First-principles data

Crystal, System, Functional, Remark, Stable charge state across the Si0.75Ge0.25 band gap [e]
As on Si's site near the interface of SiO2 on Si0.75Ge0.25(001) strained to Si, "in the Si0.75Ge0.25, 3.5 Å away from interface 1", HISS, one site in one model; shallow levels aren't counted, 1